DFT results

At the r2SCAN+rVV10 level, In13N3 [P3m1] shows a highest plasma frequency of any direction of 6.80 eV and a difference between the highest and the lowest plasma frequency of 4.92 eV. According to r2SCAN+rVV10, HfTaPb5Te [Pmmn] has a highest plasma frequency of any direction of 5.81 eV and a difference between the highest and the lowest plasma frequency of 4.59 eV. At the r2SCAN+rVV10 level, MoTe2 [Pmn2_1] shows a highest plasma frequency of any direction of 1.17 eV and a mean plasma frequency within the layers of 1.12 eV. At the r2SCAN+rVV10 level, InMoS2 [P-6m2] shows a highest plasma frequency of any direction of 6.05 eV and a difference between the highest and the lowest plasma frequency of 2.15 eV. At the r2SCAN+rVV10 level, PdGaO2 [R-3m] shows a highest plasma frequency of any direction of 4.72 eV and a difference between the highest and the lowest plasma frequency of 3.63 eV. At the r2SCAN+rVV10 level, Ba3ReN3 [P6_3/m] shows a highest plasma frequency of any direction of 1.58 eV and a difference between the highest and the lowest plasma frequency of 0.31 eV. According to r2SCAN+rVV10, KPdH2 [P4/mmm] has a highest plasma frequency of any direction of 6.23 eV and a difference between the highest and the lowest plasma frequency of 4.66 eV. At the r2SCAN+rVV10 level, La2SbCl2 [P-3m1] shows a highest plasma frequency of any direction of 3.23 eV and a difference between the highest and the lowest plasma frequency of 2.08 eV. At the r2SCAN+rVV10 level, Y2Ga3Ge3 [Amm2] shows a highest plasma frequency of any direction of 5.94 eV and a difference between the highest and the lowest plasma frequency of 2.76 eV. At the r2SCAN+rVV10 level, Cu2AgAu7AlO2 [R3m] shows a highest plasma frequency of any direction of 7.86 eV and a difference between the highest and the lowest plasma frequency of 7.16 eV. According to r2SCAN+rVV10, Lu5Ir2 [C2/c] has a highest plasma frequency of any direction of 2.02 eV and a difference between the highest and the lowest plasma frequency of 0.57 eV. At the r2SCAN+rVV10 level, Lu2Ir2Si [Immm] shows a highest plasma frequency of any direction of 6.89 eV and a difference between the highest and the lowest plasma frequency of 3.69 eV. At the r2SCAN+rVV10 level, anti-CdI2-type Ag2F shows a highest plasma frequency of any direction of 5.68 eV. At the r2SCAN+rVV10 level, La3Si3F2 [Cmcm] shows a highest plasma frequency of any direction of 2.69 eV and a ratio of the middle to the lowest plasma frequency of 3.9. According to r2SCAN+rVV10, fluorite-type LaH2 [Fm-3m] has a highest plasma frequency of any direction of 4.01 eV and a difference between the highest and the lowest plasma frequency of 0.00 eV. At the r2SCAN+rVV10 level, ScHf2Ru3Si3 [Amm2] shows a highest plasma frequency of any direction of 6.21 eV and a difference between the highest and the lowest plasma frequency of 4.75 eV. At the r2SCAN+rVV10 level, Pt5Bi8I3 [C2/m] shows a highest plasma frequency of any direction of 3.22 eV and a ratio of the middle to the lowest plasma frequency of 1.4. At the r2SCAN+rVV10 level, Na3Hg [P6_3/mmc] shows a highest plasma frequency of any direction of 4.49 eV and a ratio of the middle to the lowest plasma frequency of 1.0. At the r2SCAN+rVV10 level, BaMo3Te3 [P6_3/m] shows a highest plasma frequency of any direction of 3.97 eV and a ratio of the highest to the lowest plasma frequency of 5.01. According to r2SCAN+rVV10, La2Ga2P [R-3m] has a highest plasma frequency of any direction of 3.08 eV and a ratio of the middle to the lowest plasma frequency of 1.6. At the r2SCAN+rVV10 level, Ho2CuSb4 [Amm2] shows a highest plasma frequency of any direction of 4.87 eV and a difference between the highest and the lowest plasma frequency of 1.83 eV. At the r2SCAN+rVV10 level, HfTaTl5Te [P4/nmm] shows a highest plasma frequency of any direction of 5.25 eV and a difference between the highest and the lowest plasma frequency of 3.13 eV. At the r2SCAN+rVV10 level, Ni8Bi8SI2 [Pmmn] shows a highest plasma frequency of any direction of 3.39 eV and a difference between the highest and the lowest plasma frequency of 2.69 eV. At the r2SCAN+rVV10 level, Hf4Al11Si [Pmmm] shows a highest plasma frequency of any direction of 4.86 eV and a difference between the highest and the lowest plasma frequency of 1.40 eV.